Computed values

LDA run on CuGaSn [Fmmm] (remark: doubtful: it includes the strain energy of another functional's geometry) finished: heat of formation = 0.0 eV/atom
LDA run on GaNb5 [P2/m] (remark: doubtful: it includes the strain energy of another functional's geometry) finished: heat of formation = -0.1 eV/atom